DFT results

Q: What does a mean-field microkinetic model on r2SCAN+rVV10//rev-vdW-DF2 (worse than guessing on published processes) give for thermal ALD of TiAl on Al-terminated γ-TiAl(110) from Ti(N(CH3)2)4, then AlH3(N(CH3)3) (doses: 10 Pa for 2 s then 100 Pa for 10 s, with 5 s purges) (remark: this model missed its lab check; the model has no sink for the precursor's carbon, so any that stays limits growth; some by-products' volatility is assumed; saturation is unsure, as dense layers rebuild the surface; the slab's lower magnetic state isn't used; the cycles deposit an excess of the co-reactant's metal, off the film's composition, with solid AlN favoured; the co-reactant alone keeps depositing its own metal)?
A: The net Al atom uptake per ALD cycle at 300 °C is 89 atoms/nm² and the net Ti atom uptake per ALD cycle at 300 °C is 2.1 atoms/nm².